{"formula": "wurtzite aluminum nitride", "case": "magnesium dopant on an aluminum site (MgAl), charge 0, spin 1/2, about C3v symmetry, nucleus: N with 4 Al at 1.89 to 1.90 Å, 2.9 Å from the atom with the most spin, mean of 3 alike", "xc": "r²SCAN on HSE06 geometries", "¹⁴N nuclear quadrupole coupling constant [MHz]": 0.36, "Voronoi atomic spin population ρ [electrons]": 0.058}
{"formula": "beta-silicon nitride", "sg": "P6_3/m", "case": "aluminum-oxygen pair (Al_Si–O_i), charge +1, spin 1, about C1 symmetry, nucleus: N with 2 Si at 1.77 to 1.78 Å and 1 Al at 1.88 Å, with the most spin", "xc": "r²SCAN on HSE06 geometries", "¹⁴N nuclear quadrupole coupling constant [MHz]": 2.74, "Voronoi atomic spin population ρ [electrons]": 0.556}
{"formula": "wurtzite GaN", "sg": "P63mc", "case": "As on N's site next to a vacancy of Ga, charge -2, spin 1/2, about Cs symmetry, nucleus: N with 3 Ga at 1.87 to 1.88 Å, 2.77 Å from the atom with the most spin, mean of 3 alike", "xc": "r²SCAN on HSE06 geometries", "¹⁴N nuclear quadrupole coupling constant [MHz]": -1.57, "Voronoi atomic spin population ρ [electrons]": 0.126}
{"formula": "disilicon dinitride oxide", "sg": "Cmc2_1", "case": "aluminum-hydrogen pair (Al_Si–H_i), charge -1, spin 1/2, about C1 symmetry, nucleus: N with 3 Si at 1.71 to 1.74 Å, 2.55 Å from the atom with the most spin", "xc": "r²SCAN on HSE06 geometries", "remark": "this charge is never the stable one", "¹⁴N nuclear quadrupole coupling constant [MHz]": -2.06, "Voronoi atomic spin population ρ [electrons]": 0.036}